crystal	space group	case	expt.	theory	result
Fe<sub>4</sub>N	Pm-3m	-	formation enthalpy = -2.55 kcal/mol (298 K)	PET-OMat-S (machine-learned potential)	formation enthalpy -0.07 eV atom⁻¹
YLuO<sub>3</sub>	P3m1	ε_[0001] = +0.8%, uniaxial	-	PBEsol	volume per atom 12.8 Å^3/atom